Relaxed structures from a DFT study of the aqueous cleavage of the Si-O bond of SiF3-OSi(OH)3 (a cluster model of SiO2) by HF; 1 further explicit water

They can include metastable forms and fragments. Learned potentials proposed many of the starting structures.

The reactants' complex (4 F, 6 H, 5 O and 2 Si atoms, singlet), relaxed in B3LYP-D4 in a continuum of water:
17
pbc="F F F"
O 0.464 1.622 0.152
Si 0.162 0.804 -1.238
O 0.83 1.456 -2.561
O -1.414 0.676 -1.586
O 0.802 -0.674 -0.92
Si 1.263 -1.902 -0.043
F 2.088 -1.456 1.233
F 2.185 -2.878 -0.881
F 0.036 -2.756 0.478
F -2.654 -0.344 0.648
O -0.995 0.417 2.256
H 0.273 2.573 0.197
H 1.783 1.626 -2.595
H -1.999 0.315 -0.886
H -1.981 -0.068 1.354
H -0.338 0.891 1.699
H -0.507 -0.302 2.691

The products' complex (4 F, 6 H, 5 O and 2 Si atoms, singlet), relaxed in B3LYP-D4 in a continuum of water:
17
pbc="F F F"
O 1.701 2.671 0.712
Si 1.071 1.755 -0.476
O -0.541 1.82 -0.646
O 1.809 2.334 -1.801
O 1.403 0.145 -0.203
Si -1.775 -1.799 0.682
F -2.011 -2.062 2.258
F -1.532 -0.162 0.957
F -1.82 -3.417 0.332
F -3.071 -1.492 -0.234
O -0.173 -1.79 -0.006
H 1.448 2.503 1.633
H -1.086 1.216 -0.105
H 1.572 1.982 -2.672
H 0.219 -2.603 -0.372
H 2.306 -0.13 0.026
H 0.477 -0.971 -0.083

An intermediate (4 F, 6 H, 5 O and 2 Si atoms, singlet), relaxed in B3LYP-D4 in a continuum of water:
17
pbc="F F F"
O 1.064 -1.846 -1.653
Si 0.8 -0.308 -1.196
O 1.846 0.173 0.002
O 1.025 0.525 -2.573
O -0.626 -0.04 -0.511
Si -2.056 -0.407 0.2
F -2.584 -1.35 -1.08
F -2.174 -1.681 1.208
F -3.325 0.593 0.014
F -1.607 0.554 1.594
O 0.812 1.062 2.152
H 1.005 -2.559 -1
H 2.808 0.136 -0.118
H 0.931 1.49 -2.571
H -0.175 0.893 1.985
H 1.314 0.739 1.31
H 0.943 2.026 2.238

An intermediate (4 F, 6 H, 5 O and 2 Si atoms, singlet), relaxed in B3LYP-D4 in a continuum of water:
17
pbc="F F F"
O -0.624 -0.198 -2.226
Si 0.287 0.664 -1.194
O 1.888 0.57 -1.44
O -0.006 2.258 -1.181
O -0.044 -0.041 0.293
Si -1.679 -0.343 1.137
F -0.946 0.061 2.515
F -2.274 0.778 0.129
F -3.142 -0.555 1.868
F -1.577 -1.883 0.672
O 1.83 -1.101 1.543
H -0.704 0.08 -3.152
H 2.303 -0.283 -1.637
H -0.909 2.575 -1.027
H 2.381 -1.661 0.971
H 2.437 -0.443 1.921
H 0.779 -0.475 0.807

An intermediate (4 F, 6 H, 5 O and 2 Si atoms, singlet), relaxed in B3LYP-D4 in a continuum of water:
17
pbc="F F F"
O -2.217 1.102 0.759
Si -1.081 0.018 1.134
O 0.305 0.642 1.735
O -1.831 -1.052 2.083
O -0.476 -0.783 -0.22
Si 0.641 -0.021 -1.682
F 1.66 0.641 -2.789
F -0.629 -0.268 -2.708
F 0.047 1.428 -1.121
F 1.215 -1.566 -1.846
O 1.963 0.21 -0.331
H -2.007 1.783 0.1
H 0.303 1.404 2.336
H -1.333 -1.741 2.55
H 2.563 -0.544 -0.196
H 1.599 0.463 0.558
H -0.721 -1.715 -0.362
